* interstitial-type O defect near the boundary of non-crystalline HfO2 on non-crystalline Al2O3, 5.1 Å inside a-Al2O3 from interface 2, coordinated by 2 O (q = +2) or 3 Al (q = -2): HSE06 (remark: one site in one model; its depth differs with its charge) total spin magnetisation in charge state +1 1 μB, O–O bond length, the shortest bond of the O atom, in charge state +1 1.304 Å, IAO atomic charge of O for the defect in charge state +1 -0.17 e, largest local magnetic moment by Hirshfeld analysis, on O, charge state +1 0.45 μB
* regular C-C bond with added N in interface model 4 of SiO2 on the polar faces of 4H-SiC, 1.1 Å from the SiO2/4H-SiC(0001) Si-face interface (interface 1), on the 4H-SiC side: HSE06 (remark: one site in one model; the defect moves or rebonds away from this site) total spin magnetisation in charge state +2 1 μB, N–C bond length, the shortest bond of the N atom, in charge state +2 1.442 Å, IAO atomic charge of N for the defect in charge state +2 -0.68 e, largest local magnetic moment by Hirshfeld analysis, on C, charge state +2 0.57 μB
* Si vacancy near the SiO2/Si(111) interface, 3.8 Å on the Si side of interface 2, site bonded to 4 Si atoms: HSE06 (remark: one site in one model) total spin magnetisation in charge state -2 0.00 μB, shortest Si···Si separation across the vacancy, charge state -2 2.56 Å
* interstitial H near the interface of pseudomorphic In0.5Ga0.5P on GaAs(001), 5.3 Å into the In0.5Ga0.5P from interface 1, bonded to 1 P at charge +1, bonded to 1 Ga at charge -1: HSE06 (remark: one site in one model; its depth differs with its charge) total spin magnetisation in charge state -1 0.00 μB, H–Ga bond length, the shortest bond of the H atom, in charge state -1 1.707 Å, IAO atomic charge of H for the defect in charge state -1 -0.21 e
* Ga vacancy near the interface of a HfO2 layer on a GaN(0001) substrate, 6.1 Å deep in GaN from interface 1, the Ga-polar (0001) face of GaN in contact with HfO2, 4-fold N coordinated: HSE06 (remark: one site in one model) total spin magnetisation in charge state -3 0.00 μB, shortest N···N separation across the vacancy, charge state -3 3.45 Å
* substitutional Mg on an In site near the amorphous HfO2/amorphous In3GaZn2O8 interface, distance to interface 2 = 1.1 Å, in a-In3GaZn2O8, O coordination number 6: HSE06 (remark: one site in one model) total spin magnetisation in charge state +1 0.00 μB, Mg–O bond length, the shortest bond of the Mg atom, in charge state +1 2.087 Å, IAO atomic charge of Mg for the defect in charge state +1 1.66 e
* (V_N + 2H) defect near the interface of Si3N4 on the polar surfaces of GaN, Ga-face GaN(0001)/Si3N4, interface no. 1, 1.4 Å on the GaN side: HSE06 (remark: one site in one model; the passivant doesn't stay bonded at the defect; its depth differs with its charge) total spin magnetisation in charge state +3 0.00 μB
* an As vacancy with added S near the interface of Al2O3 on As-terminated In0.5Ga0.5As(001), 1.1 Å into the In0.5Ga0.5As from interface 1, the upper As-terminated (001) face of In0.5Ga0.5As against Al2O3: HSE06 (remark: one site in one model) total spin magnetisation in charge state +1 0.00 μB, S–Al bond length, the shortest bond of the S atom, in charge state +1 2.280 Å, IAO atomic charge of S for the defect in charge state +1 -0.38 e
* V_O–2F complex near the interface of m-HfO2(001) on a-SiO2, located in the monoclinic-phase HfO2, 2.5 Å off interface #1: HSE06 (remark: one site in one model) total spin magnetisation in charge state +2 0.00 μB
* interstitial C near the interface of Al2O3 on 4H-SiC(0001), 1.1 Å into the amorphous Al2O3 from interface 1, the Si face, (0001), of 4H-SiC against Al2O3, bonded to 1 Al + 2 O at charge +2, bonded to 3 Al + 1 O at charge -2: HSE06 (remark: one site in one model; the defect moves or rebonds away from this site; its depth differs with its charge) total spin magnetisation in charge state -2 0.00 μB, C–O bond length, the shortest bond of the C atom, in charge state -2 1.505 Å, IAO atomic charge of C for the defect in charge state -2 -0.78 e
* interstitial H near the interface of HfO2/SiO2 on Si(001), 1.3 Å into the amorphous SiO2 from interface 1, the upper (001) face of Si against SiO2, bonded to 1 Si at charge +1, bonded to 1 Si at charge -1: HSE06 (remark: one site in one model; its rebonding leaves an atom further out short of a bond) total spin magnetisation in charge state 0 1 μB, H–Si bond length, the shortest bond of the H atom, in charge state 0 1.477 Å, IAO atomic charge of H for the defect in charge state 0 -0.16 e, largest local magnetic moment by Hirshfeld analysis, on Si, charge state 0 0.48 μB
* vacant O site near the boundary between non-crystalline ZrO2 and non-crystalline SiO2, distance to interface 2 = 4.7 Å, in a-ZrO2, Zr coordination number 2: HSE06 (remark: one site in one model) total spin magnetisation in charge state 0 0.00 μB, shortest Zr···Zr separation across the vacancy, charge state 0 3.89 Å
* a Ge vacancy near the interface of SiO2 on Si0.75Ge0.25(110) strained to Si, 4.8 Å into the Si0.75Ge0.25 from interface 1, at a site bonded to 1 Ge + 3 Si: HSE06 (remark: one site in one model) total spin magnetisation in charge state -2 0.00 μB, shortest Si···Si separation across the vacancy, charge state -2 2.47 Å
* O vacancy plus added NH near the interface between amorphous HfO2 and the amorphous InGa3Zn2O8 beneath it, 0.7 Å into the a-InGa3Zn2O8 from interface 1: HSE06 (remark: one site in one model; the passivant doesn't stay bonded at the defect; the defect moves or rebonds away from this site) total spin magnetisation in charge state +6 0.00 μB
* an O vacancy near the interface of Al2O3 on In-terminated InP(001), 3.3 Å into the amorphous Al2O3 from interface 2, the lower cation-terminated (001) face of InP against Al2O3, at a site bonded to 3 Al: HSE06 (remark: one site in one model) total spin magnetisation in charge state 0 0.00 μB, shortest Al···Al separation across the vacancy, charge state 0 2.69 Å
* an O vacancy near the interface of amorphous Al2O3 on ZnO(11-20), 5.3 Å into the amorphous Al2O3 from interface 2, at a site bonded to 3 Al: HSE06 (remark: one site in one model) total spin magnetisation in charge state +2 0.00 μB, shortest Al···Al separation across the vacancy, charge state +2 3.24 Å
* an extra Ti atom in amorphous SiOₓ with x = 1.5, charge +1, mean over cells: r2SCAN (remark: the glass is a bond-switching model; charge or spin leaves the guest in some cells) total magnetic moment in the initial state of migration 2 μB, shortest interatomic distance to Ti in the initial state of migration 1.95 Å, network deformation energy of the glass in the initial configuration of the diffusion hop 2.77 eV
* one Ne atom on free-standing graphene with a trivacancy, activated complex for permeation: rev-vdW-DF2 on r2SCAN+rVV10 geometries (remark: the spin state depends on the k-mesh) net spin magnetic moment μs 0.96 μB
* interstitial-type O defect near the boundary of non-crystalline HfO2 on non-crystalline InGaZn4O7, 0.5 Å into the amorphous InGaZn4O7 from interface 1, bonded to 1 Ga + 1 In + 2 Zn at charge 0, bonded to 1 Ga + 1 In + 2 Zn at charge -2: HSE06 (remark: one site in one model; the defect moves or rebonds away from this site) total spin magnetisation in charge state -1 1 μB, O–Ga bond length, the shortest bond of the O atom, in charge state -1 1.943 Å, IAO atomic charge of O for the defect in charge state -1 -1.04 e, largest local magnetic moment by Hirshfeld analysis, on O, charge state -1 0.56 μB
* near-interface oxygen interstitial in a-HfO2/ML-MoS2, in amorphous HfO2, 3.7 Å away from interface 2, relaxed coordination 1 × Hf + 1 × O in charge state +1 and 3 × Hf in charge state -2: HSE06+D3(BJ) (remark: one site in one model; its depth differs with its charge) total spin magnetisation in charge state -2 0.00 μB, O–Hf bond length, the shortest bond of the O atom, in charge state -2 1.984 Å, IAO atomic charge of O for the defect in charge state -2 -0.75 e